| crystal | symmetry | system | theory | result |
|---|---|---|---|---|
| Ca₂NiPt₃ | R3̄m | - | HISS | electronic density of states near the Fermi level (within about 0.2 eV) 0.585 states/eV per atom |
| MgTiCuIn | P4mm | - | vdW-DF | electronic density of states near the Fermi level (within about 0.2 eV) 0.830 states/eV per atom; mean Fermi speed 2.769 10⁵ m/s |
| GaAl₂P₃ | Immm | - | r²SCAN+rVV10 | electronic density of states near the Fermi level (within about 0.2 eV) 0.395 states/eV per atom |
| Nb₂MoAl | Ama2 | - | r²SCAN+SOC | electronic density of states near the Fermi level (within about 0.2 eV) 1.184 states/eV per atom |
| Ag₂SnSb | R3m | - | MS1 | electronic density of states near the Fermi level (within about 0.2 eV) 0.395 states/eV per atom; mean Fermi speed 8.753 10⁵ m/s |
| Ta3Pd | Cmmm | - | HSE06 hybrid DFT | electronic density of states near the Fermi level (within about 0.2 eV) 0.718 states/eV per atom; mean Fermi speed 5.330 10⁵ m/s |
| ScTiCu4In2 | P4/mmm | - | DFT (PBEsol) | electronic density of states near the Fermi level (within about 0.2 eV) 0.311 states/eV per atom; G_VRH 56.32 GPa; Hill-averaged Young's modulus 146.7 GPa; C11 222.9 GPa; C12 42.25 GPa; C13 104.0 GPa |
| ScCu₄Al | F4̄3m | - | HSE12s | electronic density of states near the Fermi level (within about 0.2 eV) 0.178 states/eV per atom |
| V₂NbSi₂ | P4/mbm | - | HSE12 | electronic density of states near the Fermi level (within about 0.2 eV) 0.444 states/eV per atom |
| Mo₇Ir | I4/mmm | - | r2SCAN meta-GGA | electronic density of states near the Fermi level (within about 0.2 eV) 0.962 states/eV per atom |
| Rh₂Ni₃ | Immm | (100) plane strained biaxially by -1% | DFT (PBEsol) | electronic density of states near the Fermi level (within about 0.2 eV) 1.887 states/eV per atom; highest spin moment of any atom 0.000 μB; E(ε) − E(0) 1.973 meV atom⁻¹ |
| MoP₂ | Cmc2₁ | +2% (100) biaxial strain, out-of-plane dimension fixed | r²SCAN+rVV10 | electronic density of states near the Fermi level (within about 0.2 eV) 0.157 states/eV per atom; E(ε) − E(0) 16.39 meV atom⁻¹; average of the two in-plane principal stresses (tension taken as positive) 8.574 GPa |
| Nb3Co2In3 | P-62m | - | BLYP | electronic density of states near the Fermi level (within about 0.2 eV) 0.550 states/eV per atom; spin polarisation of the electronic states near the Fermi level -13.90 %; highest spin moment of any atom 0.792 μB |
| Hf₃Ti₂In | Cmmm | pressure: 6 GPa | DFT (PBEsol) | electronic density of states near the Fermi level (within about 0.2 eV) 1.202 states/eV per atom |
| HfRu₂Sb₂ | I4/mmm | - | MS-PBEl | electronic density of states near the Fermi level (within about 0.2 eV) 0.451 states/eV per atom |
| Pt5Mg | P4/mmm | on the lattice of Pt5Ag | LDA+SOC | electronic density of states near the Fermi level (within about 0.2 eV) 1.160 states/eV per atom |
| LaIrSb | P6₃/mmc | fixed LaNiSb cell | r²SCAN+rVV10 | electronic density of states near the Fermi level (within about 0.2 eV) 0.917 states/eV per atom |
| NiSn4 | I4/mmm | -2.4% biaxial strain in the (001) plane | SCAN | electronic density of states near the Fermi level (within about 0.2 eV) 0.421 states/eV per atom |
| NbCuNi₆ | Cmmm | pressure: 8 GPa | r²SCAN+SOC | electronic density of states near the Fermi level (within about 0.2 eV) 0.981 states/eV per atom |
| Fe₇Al₂ | P3̄m1 | (0001) plane strained biaxially by +1.2% | DFT (PBEsol) | electronic density of states near the Fermi level (within about 0.2 eV) 0.851 states/eV per atom; spin polarisation of the electronic states near the Fermi level -17.72 %; highest spin moment of any atom 2.365 μB; E(ε) − E(0) 3.616 meV atom⁻¹; average of the two in-plane principal stresses (tension taken as positive) 4.412 GPa |
| InAl₃NSb₃ | R3m | - | r2SCAN meta-GGA | electronic density of states near the Fermi level (within about 0.2 eV) 0.101 states/eV per atom |
| LaLi₄In | Cmmm | - | HSE03 | electronic density of states near the Fermi level (within about 0.2 eV) 0.522 states/eV per atom |
| LaYPtCu | Amm2 | fixed LaYPtPd cell | HSEsol | electronic density of states near the Fermi level (within about 0.2 eV) 0.601 states/eV per atom; mean Fermi speed 4.690 10⁵ m/s |
| TiCoSi | P6₃mc | - | HSE06 hybrid DFT | electronic density of states near the Fermi level (within about 0.2 eV) 0.508 states/eV per atom; G_VRH 94.76 GPa; Hill-averaged Young's modulus 244.3 GPa; C11 360.7 GPa; C12 154.6 GPa; C13 119.0 GPa |
| Rh₃PtGa₂ | P2/m | (001) plane strained biaxially by +2% | DFT (PBEsol) | electronic density of states near the Fermi level (within about 0.2 eV) 0.717 states/eV per atom; E(ε) − E(0) 12.46 meV atom⁻¹; average of the two in-plane principal stresses (tension taken as positive) 6.844 GPa |
| Hf₂TaMo₃ | P4mm | - | HSE06 hybrid DFT | electronic density of states near the Fermi level (within about 0.2 eV) 0.776 states/eV per atom |
| AgPtNiZn | I4̄m2 | fixed MgPtNiZn cell | LDA (VWN) | electronic density of states near the Fermi level (within about 0.2 eV) 0.514 states/eV per atom; mean Fermi speed 5.266 10⁵ m/s; highest spin moment of any atom 0.000 μB |
| Na₂CoO₂ | R3̄m | - | vdW-DF-cx | electronic density of states near the Fermi level (within about 0.2 eV) 0.961 states/eV per atom; spin polarisation of the electronic states near the Fermi level -62.15 %; highest spin moment of any atom 2.729 μB |
| SrCoGa | P4/nmm | - | r2SCAN meta-GGA | electronic density of states near the Fermi level (within about 0.2 eV) 0.367 states/eV per atom; intraband plasma frequency ωp (isotropic average) 1.617 eV; basal-plane Drude plasma energy ħω_p 1.269 eV; bare c-axis plasma frequency ωp,c 2.149 eV; direction-averaged resistivity scaling figure of merit (ρ0λ) 57.69 10⁻¹⁶ Ω m²; product of resistivity and electron mean free path in the ab plane 85.91 10⁻¹⁶ Ω m² |
| VAu | P4/nmm | pressure: 4 GPa | LDA (VWN) | electronic density of states near the Fermi level (within about 0.2 eV) 1.362 states/eV per atom; mean Fermi speed 2.063 10⁵ m/s; spin polarisation of the electronic states near the Fermi level 4.61 %; highest spin moment of any atom 0.215 μB |
| Cu₂HgPbS₄ | I4̄2m | - | WC | electronic density of states near the Fermi level (within about 0.2 eV) 0.274 states/eV per atom |
| Ti₃NbCu₂ | P4/mmm | fixed Ti₃NbPd₂ cell | HSE06 hybrid DFT | electronic density of states near the Fermi level (within about 0.2 eV) 0.718 states/eV per atom; spin polarisation of the electronic states near the Fermi level -9.34 %; highest spin moment of any atom 1.243 μB |